Calculated properties

Calculations on a (101) slab of AgAlSe$_{2}$ (silver aluminum selenide) (No. 84) (4.3 Å film) with HSE06 yield an average nearest-neighbour interatomic distance of 2.332 angstrom, a slab thickness between the outermost nuclei of 3.008 angstrom and a shortest interatomic distance of 2.217 angstrom.

With PBEsol, we obtain for neutral $\mathrm{Va_{Zr}}$ in Zr$_{2}$VSi$_{2}$ (zirconium vanadium silicide) (No. 127) (30-atom cell) an electronic density of states near the Fermi level (within about 0.4 eV) of 0.768 states/eV per atom.